* Li2EuGeO4 in I-42m: DFT-r2SCAN energy of formation -2.4 eV per atom
* half-Heusler NbIrSn: DFT-HSE06 calculated least direct gap 1.80 eV
* NaHfI<sub>5</sub> in C2/m: DFT-r2SCAN energy of formation -1.1 eV per atom
* Pb<sub>2</sub>Cl<sub>3</sub>F in Fdd2: DFT-HSE06 net moment 0.0 μB per atom
* CuFe<sub>3</sub>O<sub>6</sub> in R3: DFT-r2SCAN density 5.54 g/cm³, energy above competing phases 15 meV/atom, cohesive energy 4.90 eV/atom
* Li5TiAg4 in P4/nmm: DFT-r2SCAN volume 16 Å³ per atom
* Cs<sub>2</sub>Cr<sub>7</sub>S<sub>8</sub> in C2/m: DFT-r2SCAN density 3.38 g/cm³, energy above competing phases 95 meV/atom, cohesive energy 3.86 eV/atom
* CrB<sub>3</sub>P<sub>5</sub> in P3m1: DFT-r2SCAN density 3.51 g/cm³, energy above competing phases 60 meV/atom, cohesive energy 4.74 eV/atom
* Ta4NiP2 in Cmcm: DFT-r2SCAN energy of formation -0.6 eV per atom
* Nb<sub>2</sub>InB<sub>2</sub> in P4/mbm: DFT-r2SCAN calculated band gap 0.0 eV
* Cs<sub>2</sub>SiF<sub>6</sub> in Fm-3m: DFT-r2SCAN net moment 0.0 μB per atom
* CaLu<sub>2</sub>HfO<sub>6</sub> in Pmn2<sub>1</sub>, treated as non-magnetic: DFT-r2SCAN energy of formation -3.6 eV per atom
* PbSiF6 in F-43m: DFT-PBE density 4.84 g/cm³, energy above competing phases 19 meV/atom, cohesive energy 4.67 eV/atom
* Ti<sub>2</sub>CO in I4<sub>1</sub>/amd: DFT-r2SCAN bulk modulus 240 GPa
* B1 PbSe: a fit to the RPA's screening (on r²SCAN's bands) inverse range of the screening 1.19 Å⁻¹
* Cs<sub>2</sub>Pb<sub>2</sub>O<sub>3</sub> in I2<sub>1</sub>3: DFT-r2SCAN volume 27 Å³ per atom
* CuMn<sub>2</sub>ScSe<sub>4</sub> in P4<sub>2</sub>/nmc: DFT-PBE volume 28 Å³ per atom
* AgRuF<sub>4</sub> in P2<sub>1</sub>/c: DFT-r2SCAN (remark: the magnetic order is undecided) net moment 0.2 μB per atom
* Cs2AgYCl6 in Fm-3m: r²SCAN+rVV10 volume 30 Å³ per atom
* KAgO2 in Pmmm: r²SCAN+rVV10 energy of formation -0.8 eV per atom
* Li<sub>2</sub>SiF<sub>6</sub> in P312: DFT-r2SCAN energy of formation -3.4 eV per atom [experimental value: Li2SiF6 (P321): formation enthalpy -688.9 kcal/mol, or -3.319 eV/atom (298 K)]
* MnCrO<sub>3</sub> in Pbcn: DFT-r2SCAN energy of formation -2.2 eV per atom
* Pt<sub>2</sub>Pb<sub>3</sub> in P6<sub>3</sub>/mmc: DFT-r2SCAN shear modulus 24 GPa, Young's modulus 67 GPa
* Li5Be2N3 in P-1, pair: Be Li: a learned potential cost of the cheapest exchange of two atoms by a learned potential, in cells that it relaxed and DFT didn't 0.27 eV, height of the lowest other order in the smallest cells, or in any if it lies clearly below the crystal, by a learned potential, in cells that it relaxed and DFT didn't 49 meV per atom